Calculated properties

formula  symmetry  theory  result
BeAg2SnSe4 (beryllium silver tin selenide)  I-4  MACE-MPA-0 (machine-learned potential)  lowest optical phonon at the zone centre (negative if imaginary) 35.85 cm⁻¹
pre-perovskite PbTiO3  I4/m  HSEsol  theoretical band gap 3.4 eV